Simulation summary

sublimation Ga2(C11H23NO3)2(Me)2(s) → Ga2(C11H23NO3)2(Me)2(g) (C11H23NO3 has SMILES COCCN(CC(C)(C)[O-])CC(C)(C)[O-]), P-1 molecular crystal, 1 f.u. per primitive unit cell, hypothetical packing using the Al analogue as template; rev-vdW-DF2 (remark: this method missed its lab check on differences between like compounds); ΔZPE of sublimation: -7.9 kJ/mol